Simulation summary

According to r²SCAN+rVV10, Cl6 Cs1 Tc1 Tl1 in P$\bar{3}$1c, trigonal has a computed band gap of 1.97 eV.
At the r²SCAN+rVV10 level, Br4 Ga1 Rb2 Tl1 in P2/m, monoclinic shows a computed band gap of 3.26 eV.